DFT results

[CCSD(T)//ωB97X-D3(BJ)] IrCl₂⁻ + NH₂⁺ ion-pair channel of gas-phase IrCl₂(NH₂) under electron impact (remark: not checked against measurements): thermodynamic threshold energy at 0 K = 10.79 eV
[r²SCAN+rVV10] bare W(110) slab, reaction MeSO3H → CH3O3S* + H* (by C-H scission; MeSO3H = methanesulfonic acid), slab cell with a surface area of 1.13 nm² (remark: this method missed its lab check on barriers; a lower path may exist; a lower, reacted state exists): barrier height measured from the adsorbed state = 0.57 eV
[hybrid DFT (HSE06)] elemental silicon-I, substitutional Ni impurity (Ni_{Si}), charge -2, spin 1, about C3v symmetry, nucleus: Si with 4 Si at 2.34 to 2.36 Å, 3.95 Å from the atom with the most spin, mean of 3 alike (remark: the isotropic part lacks core polarization): ²⁹Si A-tensor principal component of least magnitude = 5.12 MHz, intermediate-magnitude principal value of the ²⁹Si hyperfine tensor = 5.29 MHz, ²⁹Si HF tensor principal value A_ii (largest in magnitude) = 5.88 MHz
[RPBE//rev-vdW-DF2] conversion of surface-bound Me-amd and HCOOH into surface-bound HMe-amd and HCOO on ruthenium (0001), HMe-amd: N,N'-dimethylacetamidine, Me-amd: N,N'-dimethylacetamidinate: E_act vs. separately adsorbed reactants = 0.61 eV
[HSE06-D3(BJ)//r²SCAN+rVV10 with a ωB97M-V cluster correction] H-terminated Si(001)-(2×1) with one subsurface C atom directly below the reaction site, reaction H* + H* → H2(g) (recombinative desorption) at the two atoms of one dimer (Si-H and Si-H), lateral cell area of 2.36 nm² (remark: r2SCAN+rVV10 missed its lab check on barriers): barrier height = 2.84 eV, ΔE‡_rev (adsorbed products) = 0.58 eV
[CCSD(T)//PBE0-D3(BJ)] the gas-phase reaction Li(hfac) → Li + hfac, hfac: hexafluoroacetylacetonato (remark: not checked against measurements): bond dissociation enthalpy at 298 K = 529.7 kJ mol⁻¹
[r²SCAN-D4//ωB97X-D3(BJ)] gas-phase ion-pair formation e⁻ + Si(SiMe3)Cl3 → SiCl3⁻ + SiMe3⁺ + e⁻ (remark: not checked against measurements): thermodynamic threshold energy at 0 K = 6.90 eV
[PBEsol on r²SCAN+rVV10 geometries] freestanding (111)-oriented Hf₀.₅Zr₀.₅O₂ thin film 3 cation layers thick, cut from the ferroelectric orthorhombic Pca2_1 phase, polarization along c, alternating Hf and Zr planes, 1 F⁻ adsorbed on the positive surface and as many O replaced by F on the negative surface per 45 Å² cell (remark: not checked against measurements): specific surface energy (mean of both faces, relative to the crystal and free HF and H2O at 0 K) = 0.81 J/m^2, formation energy relative to bulk monoclinic P21/c and gas-phase HF and H₂O at 0 K = 439.6 meV per cation, parent-crystal ΔE vs. bulk monoclinic (P21/c) = 55.2 meV per cation, energy of reaction of HF with the clean slab to give surface charges and H₂O, per charge pair (negative if downhill) = -2.660 eV, vacuum level difference between the polar faces (positive minus negative) = 0.34 eV